## gas-phase reaction WHF5 → WF5 + H
a collision-limit estimate on CCSD(T)//PBE0-D3(BJ) results
remark: not checked against measurements
log10 k_∞ (s⁻¹), upper bound, 200 °C: -4.9
log10 k_∞ (s⁻¹), upper bound, 300 °C: -1.0
log10 k_∞ (s⁻¹), upper bound, 400 °C: 1.7

## the gas-phase reaction TiF2(OH)2 → TiF2(OH) + OH
a collision-limit estimate on r2SCAN-D4//PBE0-D3(BJ) results
remark: not checked against measurements
log10 k_∞ (s⁻¹), upper bound, 200 °C: -33.1
log10 k_∞ (s⁻¹), upper bound, 300 °C: -24.3
log10 k_∞ (s⁻¹), upper bound, 400 °C: -18.1

## the gas-phase reaction [InCl2(NH2)]2 → 2 InCl2(NH2)
a collision-limit estimate on PBE0-D3(BJ) results
remark: not checked against measurements
log10 k_∞ (s⁻¹), upper bound, 200 °C: -5.1
log10 k_∞ (s⁻¹), upper bound, 300 °C: -0.5
log10 k_∞ (s⁻¹), upper bound, 400 °C: 2.8

## the gas-phase reaction Ir(iPr-amd)(chd) → Ir(iPr-amd) + chd, chd: 1,3-cyclohexadiene, iPr-amd: N,N'-diisopropylacetamidinato
a collision-limit estimate on CCSD(T)//PBE0-D3(BJ) results
remark: not checked against measurements
log10 k_∞ (s⁻¹), upper bound, 200 °C: -25.8
log10 k_∞ (s⁻¹), upper bound, 300 °C: -17.7
log10 k_∞ (s⁻¹), upper bound, 400 °C: -12.0

## the gas-phase reaction ZrH(OMe)3 → Zr(OMe)3 + H
a collision-limit estimate on CCSD(T)//PBE0-D3(BJ) results
remark: not checked against measurements
log10 k_∞ (s⁻¹), upper bound, 200 °C: -17.2
log10 k_∞ (s⁻¹), upper bound, 300 °C: -11.1
log10 k_∞ (s⁻¹), upper bound, 400 °C: -6.9

## the gas-phase reaction Ta(NEt)Cl3 → Ta(NEt)Cl2 + Cl
a collision-limit estimate on r2SCAN-D4//PBE0-D3(BJ) results
remark: not checked against measurements
log10 k_∞ (s⁻¹), upper bound, 200 °C: -35.5
log10 k_∞ (s⁻¹), upper bound, 300 °C: -26.3
log10 k_∞ (s⁻¹), upper bound, 400 °C: -19.9

## gas-phase reaction InMe2(dmae) → InMe2 + dmae, dmae: 2-dimethylaminoethoxo
a collision-limit estimate on CCSD(T)//PBE0-D3(BJ) results
remark: not checked against measurements
log10 k_∞ (s⁻¹), upper bound, 200 °C: -25.0
log10 k_∞ (s⁻¹), upper bound, 300 °C: -17.0
log10 k_∞ (s⁻¹), upper bound, 400 °C: -11.4

## the gas-phase reaction Co(Me-amd)2 → Co(Me-amd) + Me-amd, Me-amd: N,N'-dimethylacetamidinato
a collision-limit estimate on ωB97M(2)//PBE0-D3(BJ) results
remark: not checked against measurements; a ground state's spin is unsure
log10 k_∞ (s⁻¹), upper bound, 200 °C: -23.6
log10 k_∞ (s⁻¹), upper bound, 300 °C: -16.0
log10 k_∞ (s⁻¹), upper bound, 400 °C: -10.7

## gas-phase reaction TaCl5(SMe2) → TaCl5 + Me2S
a collision-limit estimate on CCSD(T)//PBE0-D3(BJ) results
remark: not checked against measurements
log10 k_∞ (s⁻¹), upper bound, 200 °C: 8.2
log10 k_∞ (s⁻¹), upper bound, 300 °C: 9.9
log10 k_∞ (s⁻¹), upper bound, 400 °C: 11.1

## the gas-phase reaction BH3(NMe3) → BH3 + NMe3
a collision-limit estimate on PBE0-D3(BJ) results
remark: not checked against measurements
log10 k_∞ (s⁻¹), upper bound, 200 °C: 0.7
log10 k_∞ (s⁻¹), upper bound, 300 °C: 3.8
log10 k_∞ (s⁻¹), upper bound, 400 °C: 5.9

## the gas-phase reaction Te(SiH3)2 → Te(SiH3) + SiH3
a collision-limit estimate on r2SCAN-D4//PBE0-D3(BJ) results
remark: not checked against measurements; spin-orbit coupling is treated only roughly
log10 k_∞ (s⁻¹), upper bound, 200 °C: -9.7
log10 k_∞ (s⁻¹), upper bound, 300 °C: -4.9
log10 k_∞ (s⁻¹), upper bound, 400 °C: -1.5

## the gas-phase reaction SnH2(NMe2)2 → SnH(NMe2)2 + H
a collision-limit estimate on PBE0-D3(BJ) results
remark: not checked against measurements
log10 k_∞ (s⁻¹), upper bound, 200 °C: -13.3
log10 k_∞ (s⁻¹), upper bound, 300 °C: -8.0
log10 k_∞ (s⁻¹), upper bound, 400 °C: -4.2

## gas-phase reaction HfCl2(OH)2 → HfCl(OH)2 + Cl
a collision-limit estimate on CCSD(T)//PBE0-D3(BJ) results
remark: not checked against measurements
log10 k_∞ (s⁻¹), upper bound, 200 °C: -39.5
log10 k_∞ (s⁻¹), upper bound, 300 °C: -29.7
log10 k_∞ (s⁻¹), upper bound, 400 °C: -22.9

## gas-phase reaction ScCp2(SiMe3) → ScCp2 + SiMe3
a collision-limit estimate on PBE0-D3(BJ) results
remark: not checked against measurements
log10 k_∞ (s⁻¹), upper bound, 200 °C: -3.5
log10 k_∞ (s⁻¹), upper bound, 300 °C: 0.5
log10 k_∞ (s⁻¹), upper bound, 400 °C: 3.3

## gas-phase reaction GaMe2(CH2Ph) → GaMe2 + CH2Ph
a collision-limit estimate on r2SCAN-D4//PBE0-D3(BJ) results
remark: not checked against measurements
log10 k_∞ (s⁻¹), upper bound, 200 °C: -7.5
log10 k_∞ (s⁻¹), upper bound, 300 °C: -2.8
log10 k_∞ (s⁻¹), upper bound, 400 °C: 0.5

## the gas-phase reaction W(NtBu)2H2 → W(NtBu)2H + H
a collision-limit estimate on ωB97M(2)//PBE0-D3(BJ) results
remark: not checked against measurements
log10 k_∞ (s⁻¹), upper bound, 200 °C: -20.7
log10 k_∞ (s⁻¹), upper bound, 300 °C: -14.1
log10 k_∞ (s⁻¹), upper bound, 400 °C: -9.5

## gas-phase reaction Ir(Me-amd)(chd) → Ir(Me-amd) + chd, Me-amd: N,N'-dimethylacetamidinato, chd: 1,3-cyclohexadiene
a collision-limit estimate on r2SCAN-D4//PBE0-D3(BJ) results
remark: not checked against measurements
log10 k_∞ (s⁻¹), upper bound, 200 °C: -25.5
log10 k_∞ (s⁻¹), upper bound, 300 °C: -17.4
log10 k_∞ (s⁻¹), upper bound, 400 °C: -11.7

## gas-phase reaction Cu(OAc)2 → Cu(OAc) + OAc
a collision-limit estimate on r2SCAN-D4//PBE0-D3(BJ) results
remark: not checked against measurements
log10 k_∞ (s⁻¹), upper bound, 200 °C: -21.1
log10 k_∞ (s⁻¹), upper bound, 300 °C: -13.9
log10 k_∞ (s⁻¹), upper bound, 400 °C: -8.9

## gas-phase reaction [Ba(OtBu)2]2 → 2 Ba(OtBu)2
a collision-limit estimate on ωB97M(2)//PBE0-D3(BJ) results
remark: not checked against measurements
log10 k_∞ (s⁻¹), upper bound, 200 °C: -2.8
log10 k_∞ (s⁻¹), upper bound, 300 °C: 1.6
log10 k_∞ (s⁻¹), upper bound, 400 °C: 4.7

## the gas-phase reaction Ru(C6H6)(cod) → Ru(C6H6) + cod, cod: 1,5-cyclooctadiene
a collision-limit estimate on ωB97M(2)//PBE0-D3(BJ) results
remark: not checked against measurements
log10 k_∞ (s⁻¹), upper bound, 200 °C: -23.9
log10 k_∞ (s⁻¹), upper bound, 300 °C: -16.1
log10 k_∞ (s⁻¹), upper bound, 400 °C: -10.7

## the gas-phase reaction GaCl2(NC4H8) → GaCl2 + NC4H8, NC4H8: pyrrolidino
a collision-limit estimate on PBE0-D3(BJ) results
remark: not checked against measurements
log10 k_∞ (s⁻¹), upper bound, 200 °C: -12.0
log10 k_∞ (s⁻¹), upper bound, 300 °C: -6.4
log10 k_∞ (s⁻¹), upper bound, 400 °C: -2.5

## gas-phase reaction ReO3(NEt2) → ReO3 + NEt2
a collision-limit estimate on PBE0-D3(BJ) results
remark: not checked against measurements
log10 k_∞ (s⁻¹), upper bound, 200 °C: -19.2
log10 k_∞ (s⁻¹), upper bound, 300 °C: -12.4
log10 k_∞ (s⁻¹), upper bound, 400 °C: -7.7

## the gas-phase reaction Ba(OtBu)2 → Ba(OtBu) + OtBu
a collision-limit estimate on CCSD(T)//PBE0-D3(BJ) results
remark: not checked against measurements
log10 k_∞ (s⁻¹), upper bound, 200 °C: -25.7
log10 k_∞ (s⁻¹), upper bound, 300 °C: -18.1
log10 k_∞ (s⁻¹), upper bound, 400 °C: -12.7

## gas-phase reaction [ZnCl(OH)]2 → 2 ZnCl(OH)
a collision-limit estimate on ωB97M-V//PBE0-D3(BJ) results
remark: not checked against measurements
log10 k_∞ (s⁻¹), upper bound, 200 °C: -0.6
log10 k_∞ (s⁻¹), upper bound, 300 °C: 2.7
log10 k_∞ (s⁻¹), upper bound, 400 °C: 5.0